1. SiO2/GaN(1-100) interface, N vacancy with added 2 H (charge +3; 0.3 Å into the amorphous SiO2 from the interface; nearest its centre are O at 1.5 Å, Ga at 2.0 Å and H at 2.0 Å) in a stack: PBEsol on HSE06 geometries (remark: atoms' shifts narrowly missed their lab check; one small model of the interface; atoms move off their sites; the passivant doesn't stay bonded at the defect; a lower structure may be missing) defect-induced initial-state Ga 2p CLS of a single atom at 2.8 Å from the centre of the defect 1.31 eV, defect-induced initial-state O 1s CLS of a single atom at 2.8 Å from the centre of the defect 1.75 eV, defect-induced initial-state O 1s CLS of a single atom at 2.9 Å from the centre of the defect 1.48 eV, defect-induced initial-state Si 2p CLS of a single atom at 3.3 Å from the centre of the defect 0.96 eV, defect-induced initial-state Ga 2p CLS of a single atom at 3.7 Å from the centre of the defect 1.36 eV, defect-induced initial-state N 1s CLS of a single atom at 4.1 Å from the centre of the defect 1.61 eV